When the reaction of the OH⁻ anion with Al(OH)2(H2O)–SbH2 (model compound for AlSb) that cleaves the Al–Sb linkage in water (extra explicit H2O: 3, etchant: 1 mol/L, reaction type: hydrolysis) is calculated with ωB97M-V/C-PCM//B3LYP-D4 (remark: this method missed its lab check; the metal has fewer neighbors than in many solids, so may react far more easily than its film; the metal may hold too few waters; ωB97M-V's barriers on metals are below measured ones), the Gibbs energy barrier at 25 °C (largest rise from the reactants or any minimum reached first) is 11.8 kJ/mol and the log10 of the Eyring rate per bond in s⁻¹ (25 °C, 1 mol/L of etchant) is 10.7.

We ran LAK on r2SCAN geometries on an O atom (bonded to 4 Zn; 3.74 Å from the defect) at an O vacancy holding two H (charge +2; as one H on metal and a hydroxyl; the missing O was bonded to 3 In and 1 Zn; nearest metals Zn at 1.9 Å, In at 2.2 Å, In at 2.2 Å, In at 2.7 Å and Zn at 3.3 Å) in amorphous InZnO_x (In/Zn = 1/1) (remark: such values missed their lab check; a learned potential made the glass; the structure isn't a minimum in HSE06) and found that its quadrupole coupling C_Q of ¹⁷O is 2.27 MHz.

When one fluorine atom incorporated substitutionally on the tantalum sublattice 3.7 Å beneath the epsilon-TaN(10-11) surface terminated by nitrogen (optimized geometry has F off its nominal site) is calculated with rev-vdW-DF2 (remark: metastable, as a structure with a displaced host atom lies lower), the height of F above the clean surface's top atoms is -4.44 Å, the displacement of F from the lattice site is 1.82 Å, the distance from F to the nearest Ta is 2.07 Å, the distance from F to the nearest N is 2.34 Å, the Bader charge of F is -0.71 e and the largest displacement of a host atom is 0.26 Å.

We ran scalar-relativistic MP2 on an isolated Ne⁰–Tl⁰ atom pair (lowest state found, E(AB) − E(A) − E(B)) (remark: not checked against measurements; lacks spin-orbit coupling, which matters here) and found that its interaction energy (1.5 Å apart) is 12.50 eV, its interaction energy (1.6 Å apart) is 8.326 eV, its interaction energy (1.8 Å apart) is 3.794 eV, its interaction energy (2 Å apart) is 1.772 eV, its interaction energy (2.2 Å apart) is 0.832 eV and its interaction energy (2.4 Å apart) is 0.384 eV.